DFT results

Compound, Space group, System, Theory, Result
NbMoCN, "P-6m2, hexagonal", "neutral C-on-N antisite defect, 32-atom cell", r2SCAN+SOC, N(E) within ~0.4 eV of EF 0.377 states/eV per atom
V3Cr4, "R3m, rhombohedral", "Ti incorporated on the vanadium sublattice (site 1 of 3), 1 in 12", DFT-HSE06, N(E) within ~0.4 eV of EF 0.595 states/eV per atom
Zr2NbTe6, C2/m, "sheet, 1 layer", r2SCAN+D3(BJ), N(E) within ~0.2 eV of EF 0.483 states/eV per atom
Sc5RhAu4(110), "P4/mmm, tetragonal", 7.0 Å film, r2SCAN+SOC, N(E) within ~0.2 eV of EF 0.735 states/eV per atom
SrAuSi, P-3m1, "Ba substituting for Sr, 1 in 18", MACE-MPA-0 (machine-learned potential), ΔE_sub 0.24 eV
TiW, "I4/mmm, tetragonal", "Ta incorporated on the Ti sublattice (14-fold site), 1 in 16", DFT-r2SCAN, ΔE_sub -0.07 eV
IrIn8O8, "I4/mmm, tetragonal", "Ge incorporated on the In sublattice (site 2 of 2), 1 in 16", DFT-r2SCAN, N(E) within ~0.4 eV of EF 0.224 states/eV per atom; spin polarization near EF -11.77 %; cell spin magnetic moment 0.982 Bohr magnetons; largest atomic spin magnetic moment 0.044 Bohr magnetons
beta-AgGaO2(010), -, 10.6 Å film, EV93, IP 5.33 eV